DFT results

LDA run on monoclinic Bi2Sn3As6 in Cm, No. 8, aluminum replacing tin (Al_Sn) (site 1 of 3), 1 in 9 (remark: doubtful: it includes the strain energy of another functional's geometry) finished: substitution energy = -0.2 eV
r2SCAN+SOC run on orthorhombic SrIr2B2 in Fddd, No. 70, gallium replacing boron (Ga_B), 1 in 12 (remark: doubtful: it includes the strain energy of another functional's geometry) finished: substitution energy = 0.9 eV
AM05 run on hexagonal W2MoN3 in P-6m2, No. 187, boron replacing nitrogen (B_N) (next to 6 W), 1 in 12 (remark: doubtful: it includes the strain energy of another functional's geometry) finished: substitution energy = -1.0 eV
r2SCAN run on hexagonal Zr5Si3N in P63/mcm, No. 193, hafnium replacing zirconium (Hf_Zr) (8-fold site), 1 in 20 finished: substitution energy = 0.1 eV
HSE06 run on tetragonal CuHg2GaTe4 in I-42m, No. 121, antimony replacing tellurium (Sb_Te), 1 in 16 finished: substitution energy = 1.2 eV
r2SCAN run on hexagonal NaO in P63/mmc, No. 194, sulfur replacing oxygen (S_O), 1 in 16 (remark: doubtful) finished: substitution energy = 0.7 eV
HSE06 run on monoclinic TiRu2IrCo4 in C2/m, No. 12, rhodium replacing cobalt (Rh_Co) (site 1 of 3), 1 in 16 (remark: doubtful: it includes the strain energy of another functional's geometry) finished: substitution energy = -1.2 eV
HSE06 run on tetragonal Ta3Sn in P4/mmm, No. 123, bismuth replacing tin (Bi_Sn), 1 in 8 finished: substitution energy = 1.2 eV